Calculated properties

r²SCAN+rVV10 gives a surface Si atom (bonded to 3 Si, and to N of the adsorbate; 0.2 Å below the adsorbate-free surface's top heavy atom) beside reacted SiH3(NEt2) (split into SiH3 (on Si) and C4H10N (on Si)) on bare Si(100) p(2×2) surface with tilted dimers (coverage 0.85 per nm²) (remark: other products may be lower) a min. Si-Si bond distance of 2.36 Å, a maximum Si–Si bond length of 2.42 Å and a bond length between surface Si and adsorbate N of 1.72 Å.